Calculated properties

Cd9Te7Se2 (space group P-4m2), interstitial Ag / r²SCAN+rVV10 (remark: may include the filling of a band) / single-atom silver binding energy in the host: -0.41 eV
Sc2 Se2 Te1 (space group Fddd), silver at an interstitial site (Ag_i) / r²SCAN+rVV10 (remark: may include the filling of a band) / single-atom silver binding energy in the host: -0.84 eV
GaTiF7 (space group P3121), interstitial Ag / DFT-r2SCAN (remark: may include the filling of a band) / single-atom silver binding energy in the host: -1.07 eV
Lu1 O9 Sb3 (space group P21/m), silver at an interstitial site (Ag_i) / DFT-r2SCAN (remark: may include the filling of a band) / single-atom silver binding energy in the host: -2.07 eV
ordered In2Se1.5S1.5 (space group I41md), silver at an interstitial site (Ag_i) / r²SCAN+rVV10 (remark: may include the filling of a band) / single-atom silver binding energy in the host: -0.33 eV
BaInF5 (space group P21/c), interstitial Ag / DFT-r2SCAN (remark: may include the filling of a band) / single-atom silver binding energy in the host: -3.19 eV